r2SCAN+rVV10, with independent particles run on half-Heusler BiLuPt (F4̄3m) finished: film's extinction coefficient k at 193 nm = 2.69, film's refractive index n at 193 nm = 1.97, thickness for an optical density of 3 at 193 nm = 39 nm
r2SCAN, with independent particles run on B₂CaOs₃ (P6/mmm) finished: film's extinction coefficient k at 193 nm = 2.03, film's refractive index n at 193 nm = 1.96, thickness for an optical density of 3 at 193 nm = 52 nm